Simulation summary

LDA gives MoSSe (P-3m1, trigonal) a lowest ω_opt(Γ) (< 0 if imaginary) of 31.70 cm^-1.
PET-OMat-S (machine-learned potential) gives ordered Al0.25In0.75P (P-43m, cubic) a lowest ω_opt(Γ) (< 0 if imaginary) of 64.53 cm^-1.
PBE predicts that IrRh (P4/mmm, tetragonal) ((001) plane strained biaxially by -2.25%, remaining dimensions unchanged) has a lowest ω_opt(Γ) (< 0 if imaginary) of 174.8 cm^-1.
PET-OMat-S (machine-learned potential) predicts that tetragonal iron disilicide (ε = +1.5% along [100], all other strain components zero) has a lowest ω_opt(Γ) (< 0 if imaginary) of 209.9 cm^-1.
SevenNet-0 (machine-learned potential) predicts that MoHfCN (I-4m2, tetragonal) has a lowest ω_opt(Γ) (< 0 if imaginary) of 69.49 cm^-1.
PET-OMat-S (machine-learned potential) gives PbSnSSe (P4/mmm, tetragonal) (uniaxial strain ∥ [110]: +2%) a lowest ω_opt(Γ) (< 0 if imaginary) of -114.3 cm^-1.
PBEsol predicts that ThRh2 (P63/mmc, hexagonal) (1.5 GPa) has a lowest ω_opt(Γ) (< 0 if imaginary) of 64.60 cm^-1.
PBEsol gives ordered LiCd0.5Zn0.5P (R3m, rhombohedral) ((0001) biaxial strain, ε = -1%) a lowest ω_opt(Γ) (< 0 if imaginary) of 79.40 cm^-1.
LDA predicts that ordered HgS0.5Se0.5 (R-3m, rhombohedral) has a lowest ω_opt(Γ) (< 0 if imaginary) of -46.03 cm^-1.
Stillinger-Weber (force field) predicts that Cd6SSe2Te3 (P3m1) has a lowest ω_opt(Γ) (< 0 if imaginary) of 29.07 cm^-1.
GFN1-xTB (tight binding) predicts that ordered CoGe0.125Si0.875 (R3, rhombohedral) has a lowest ω_opt(Γ) (< 0 if imaginary) of 142.6 cm^-1.
PBEsol predicts that CrRh3 (Pm-3m, cubic) has a lowest ω_opt(Γ) (< 0 if imaginary) of 170.1 cm^-1.
MACE-MPA-0 (machine-learned potential) predicts that WSiC2 (P63mc, hexagonal) ((0001) biaxial strain, ε = -1%) has a lowest ω_opt(Γ) (< 0 if imaginary) of 65.37 cm^-1.
LDA gives beta-copper monochloride ((0001) plane strained biaxially by +3%, remaining dimensions unchanged) a lowest ω_opt(Γ) (< 0 if imaginary) of 38.15 cm^-1.
PBEsol gives Mg2ZnO3 (P-3m1, trigonal) ((0001) biaxial strain, ε = -1%) a lowest ω_opt(Γ) (< 0 if imaginary) of 105.7 cm^-1, a mean electronic dielectric constant ε∞ of 3.515, a polarization-averaged long-wavelength refractive index of 1.875 and an optical birefringence (extraordinary minus ordinary) of 0.008.
PBEsol+U gives FePI (Pmn21, orthorhombic) a lowest ω_opt(Γ) (< 0 if imaginary) of 118.0 cm^-1.